First-principles data

Si(111) covered by 1 ML H (one per top Si atom), etch step (*Si)SiH2Cl → *SiH + SiHCl(g) (SiHCl leaving), 1.15 nm² cell; r2SCAN+rVV10; bond distance of the new Si–H bond in the final state: 1.50 Å
Si<sub>0.5</sub>Ge<sub>0.5</sub>(100) 2×1 with a single Cl bonded to each dimer atom, etch step H(g) → H (on its neighbour Si), with the surface's Ge-Si parted (the first reaction of H• near the Ge-Si dimer bond of (*Si)2(*SiCl)GeCl), at a site where one Si atom starts bonded to Cl at 2.04, Ge at 2.38, Ge at 2.39, Ge at 2.46 Å, 1.22 nm² cell; r2SCAN+rVV10 (remark: its electronic state is in doubt; one random arrangement of the alloy); bond distance of the new Si–H bond in the final state: 1.49 Å
4H-SiC(0001), with one F on each top Si atom, etch step (*C)3SiF + H(g) → (*C)2SiHF + *C• (H• breaking the Si-C back bond, from the Si side), 0.98 nm² cell; r2SCAN+rVV10 (remark: on the hexagonally stacked one of this polytype's two terraces); bond length d_Si–H in the product for the bond formed in the reaction: 1.47 Å
amorphous SiO<sub>2</sub> slab terminated with OH at an areal density of 4.1 nm⁻², etch step (*O)2SiF2 + H2(g) → (*O)SiHF2 + *OH (H2 breaking the Si-O back bond; once the site has reacted with 1 HF), at the Si that starts bonded to F at 1.57, F at 1.58, O at 1.60 and O at 1.61 Å, whose 1.61 Å bond breaks, 1.45 nm² cell; r2SCAN+rVV10 (remark: one patch of a glass that a learned potential made; one site of one small amorphous model; the surface is metastable, as it has a lower form); bond length d_Si–H in the product for the bond formed in the reaction: 1.46 Å; bond length d_O–H in the product for the bond formed in the reaction: 0.97 Å